First-principles data

With SOGGA, we obtain for Sb on the Co site in CCo2 (Pnnm) (1-in-16 replacement) a density of states within about 0.4 eV of the Fermi level of 0.857 states/eV per atom.
Calculations on a neutral Be vacancy (10-fold site) in Be17Hf2 (R-3m) (38-atom cell) with DFT (LDA) yield a density of states within about 0.4 eV of the Fermi level of 0.176 states/eV per atom.